{"compound": "biaxially strained (+1.5%) clean Si(001)-(2×1)", "system": "reaction SiH2Cl2(g) → SiH2Cl* + Cl* (dissociative adsorption; the two halves go to the two atoms of one dimer) at whichever two nearby dimer atoms give the lowest path (bare Si and bare Si), 2.44 nm² surface cell", "method": "r2SCAN+rVV10", "remark": "this method missed its lab check on barriers; a barrierless path may exist", "surface reaction barrier from the adsorbed reactant, E_act [eV]": 0.13, "TS energy vs. separated reactants [eV]": -0.29, "reverse barrier [eV]": 2.11, "Ea,overall (largest energy increase from any state to a later one) [eV]": 0.13}
{"compound": "otherwise Cl-terminated Si(001)-(2×1)", "system": "reaction H* + H* → H2(g) (recombinative desorption) at the two atoms of one dimer (Si-H and Ge-H), 2.36 nm² surface cell", "method": "ωB97M-V//r2SCAN+rVV10 with a CCSD(T) cluster correction", "remark": "r2SCAN+rVV10 missed its lab check on barriers; a higher saddle may lie on the way; other bonds change too; the surface rearranged as it relaxed", "reaction barrier [eV]": 2.51, "Ea,rev (from adsorbed products) [eV]": 0.66}
{"compound": "OH-terminated SiO₂(101) (α-cristobalite, single silanols, 4.9 OH nm⁻²)", "system": "etch step (*O)HfF3 + HF(g) → *OH + HfF4(g) (HF breaking the last Hf-O back bond; once the site has reacted with 2 HF; Hf in place of the reacting Si atom; the site also has a dative bond to *OH), 1.63 nm² surface cell", "method": "RPBE//r2SCAN+rVV10", "remark": "r2SCAN+rVV10 missed its lab check on barriers; the reference surface relaxed to a lower form", "E(TS) − E(adsorbed reactants) [eV]": 0.80, "ETS (relative to separated reactants) [eV]": 0.36, "Ea,rev (from adsorbed products) [eV]": 0.69, "max(E_later − E_earlier) over all pairs of states on the reaction pathway, desorption included [eV]": 0.80}